1. hexagonal YScZn$_{2}$Sn$_{2}$ (P6$_{3}$/mmc): DFT-r2SCAN mean Bader atomic volume of yttrium 16.3 Å^3, mean Bader atomic volume of scandium 13.3 Å^3, mean Bader atomic volume of zinc 18.6 Å^3, mean Bader atomic volume of tin 32.0 Å^3
2. orthorhombic Sr$_{4}$NiTaO$_{8}$ (Cmmm): r²SCAN+U ⟨μ$_{spin}$(Ni)⟩ including induced moments 1 μB
3. hexagonal CaSc$_{2}$Ga$_{6}$ (P6/mmm): DFT-r2SCAN calculated bandgap energy 0.00 eV
4. La3Pd7Cu2 (R-3m): DFT-r2SCAN volume-normalized absorption cross section of a small nanosphere in water (400–700 nm) 14 μm²/μm³, volume-normalized absorption cross section of a small nanosphere in water (700–1350 nm) 4.6 μm²/μm³
5. SrZnSn (P63/mmc): DFT-r2SCAN elastic stiffness constant C$_{11}$ 109 GPa, elastic stiffness constant C$_{12}$ 27.1 GPa, elastic stiffness constant C$_{13}$ 17.9 GPa, elastic stiffness constant C$_{33}$ 62.0 GPa, elastic stiffness constant C$_{44}$ 23.4 GPa
6. rhombohedral NaMnBr$_{3}$ (R$\bar{3}$): DFT-HSE06 calculated E$_{g}$^dir 4.76 eV
7. tetragonal SrPd$_{2}$AsP (I4mm): DFT-r2SCAN Fermi-level DOS projected onto Sr 4d orbitals (per eV per Sr atom) 0.25, Fermi-level DOS projected onto Pd 4d orbitals (per eV per Pd atom) 0.34, Fermi-level DOS projected onto As 4s orbitals (per eV per As atom) 0.042, Fermi-level DOS projected onto As 4p orbitals (per eV per As atom) 0.37, Fermi-level DOS projected onto P 3p orbitals (per eV per P atom) 0.37
8. Hf6VZn5 (Cmmm): DFT-r2SCAN magnetic moment per atom 0.00 μ_B/atom
9. RbPdInCl6 (P312): DFT-HSE06 calculated bandgap energy 2.76 eV
10. monoclinic Tl$_{2}$Cu$_{2}$SeS$_{3}$ (C2): DFT-r2SCAN distance between the nearest copper and sulfur atoms 2.28 Å, distance between the nearest copper and selenium atoms 2.45 Å, distance between the nearest thallium and sulfur atoms 2.60 Å
11. Zr2RuPdSb2 (I-42d): DFT-r2SCAN mean net atomic charge of Zr from Bader analysis 1.62 e, mean net atomic charge of Ru from Bader analysis -1.26 e, mean net atomic charge of Pd from Bader analysis -1.19 e, mean net atomic charge of Sb from Bader analysis -0.39 e
12. trigonal PbB$_{12}$H$_{12}$ (P31c): DFT-r2SCAN ΔE$_{hull}$ 0.0 meV atom⁻¹, atomisation energy per atom 4.41 eV atom⁻¹, volumetric mass density 2.34 g cm⁻³, formation energy E$_{f}$ calculated with spin–orbit coupling (SOC) -0.188 eV atom⁻¹
13. cubic NbMoMn$_{4}$ (F$\bar{4}$3m): DFT-r2SCAN CIE 1976 lightness 80, colour parameter a* 0.00, b* (CIELAB color) 1, C* value in CIELAB color space 1
14. triclinic TlNbH$_{2}$Cl$_{8}$ (P$\bar{1}$): r²SCAN+rVV10 thallium electric field gradient (V$_{zz}$) -2.46 ×10²¹ V/m², asymmetry parameter η of the Tl EFG tensor 0.74, niobium electric field gradient (V$_{zz}$) 3.05 ×10²¹ V/m², asymmetry parameter η of the Nb EFG tensor 0.73, unsigned quadrupole coupling constant (QCC) of Nb 23.6 MHz, highest Nb NQR frequency 3.76 MHz
15. orthorhombic KGdMnSe$_{3}$ (Cmcm): DFT-HSE06 calculated E$_{g}$^dir 2.96 eV
16. tetragonal ZnIn$_{2}$Ga$_{8}$ (P4/mmm): DFT-r2SCAN compression modulus 49 GPa
17. trigonal CsCaTmCl$_{6}$ (P312): r²SCAN+rVV10 mean Bader atomic volume of cesium 39.6 Å^3, mean Bader atomic volume of calcium 13.1 Å^3, mean Bader atomic volume of thulium 13.8 Å^3, mean Bader atomic volume of chlorine 35.6 Å^3
18. orthorhombic HfGaAl (Cmmm): DFT-r2SCAN compression modulus 115 GPa
19. trigonal Hf$_{2}$FeCu$_{3}$Al$_{2}$ (P3m1): DFT-r2SCAN magnetic moment per atom 0.00 μ_B/atom
20. rhombohedral Bi$_{6}$TeO$_{12}$ (R$\bar{3}$): DFT-r2SCAN formation energy -1.28 eV atom⁻¹
21. Ag6ZnSb (P4/mmm): DFT-r2SCAN mean net atomic charge of Ag from Bader analysis -0.05 e, mean net atomic charge of Zn from Bader analysis 0.32 e, mean net atomic charge of Sb from Bader analysis 0.01 e
22. NdFeGe2 (P-1): DFT-r2SCAN D(E$_{F}$) 0.41 per eV per atom
23. hexagonal SrCaPd$_{4}$In$_{2}$ (P$\bar{6}$m2): DFT-r2SCAN volume-normalized absorption cross section of a small nanosphere in water (400–700 nm) 33 μm²/μm³, volume-normalized absorption cross section of a small nanosphere in water (700–1350 nm) 6.6 μm²/μm³
24. rhombohedral W$_{3}$Mo (R$\bar{3}$m): DFT-r2SCAN interband ε$_{2}$ at 0.5 eV 16, interband ε$_{2}$ at 0.75 eV 27, interband ε$_{2}$ at 1 eV 19, interband ε$_{2}$ at 1.25 eV 17, interband ε$_{2}$ at 1.5 eV 19, interband ε$_{2}$ at 2 eV 27
25. monoclinic CsPuCl$_{14}$ (C2): r²SCAN+rVV10 Drude plasma frequency 1.87 eV, root mean square (RMS) electron velocity on the Fermi surface 3.69 ×10⁵ m/s, electrical resistivity times electron MFP 90.2 ×10⁻¹⁶ Ω m², largest intraband plasma frequency 3.23 eV, ρ$_{0λ}$ along the best axis 31.6 ×10⁻¹⁶ Ω m², transport spin polarization -32 %
26. monoclinic Mg$_{4}$Cu$_{2}$In$_{3}$ (C2/m): DFT-r2SCAN mean net atomic charge of Mg from Bader analysis 1.46 e, mean net atomic charge of Cu from Bader analysis -1.34 e, mean net atomic charge of In from Bader analysis -1.05 e
27. tetragonal Ca$_{2}$Pd$_{3}$AgSb$_{4}$ (P$\bar{4}$m2): DFT-r2SCAN reflectivity (450 nm) 37 %, reflectivity (550 nm) 27 %, reflectivity (633 nm) 53 %, reflectivity (650 nm) 56 %
28. LiY2IrO6 (P21/c): DFT-r2SCAN ⟨μ$_{spin}$(Ir)⟩ including induced moments 2 μB
29. CaScZrIr2 (I-4m2): DFT-r2SCAN per-atom electron population of the occupied Sc(3d) states 1.8, mean energy of the filled scandium 3d states measured from the Fermi level -2.15 eV, per-atom electron population of the occupied Zr(4d) states 3.0, mean energy of the filled zirconium 4d states measured from the Fermi level -2.42 eV, per-atom electron population of the occupied Ir(5d) states 8.2, mean energy of the filled iridium 5d states measured from the Fermi level -2.77 eV
30. trigonal LiTlTcBr$_{6}$ (P$\bar{3}$1c): DFT-HSE06 calculated bandgap energy 2.00 eV
31. orthorhombic Ce$_{3}$Sn$_{5}$ (Cmcm): DFT-r2SCAN mean Bader atomic volume of cerium 23.8 Å^3, mean Bader atomic volume of tin 31.0 Å^3
32. cubic Ag$_{2}$Mg$_{2}$F$_{7}$ (Fd$\bar{3}$m): DFT-r2SCAN volume-normalized absorption cross section of a small nanosphere in water (400–700 nm) 4.5 μm²/μm³, volume-normalized absorption cross section of a small nanosphere in water (700–1350 nm) 1.9 μm²/μm³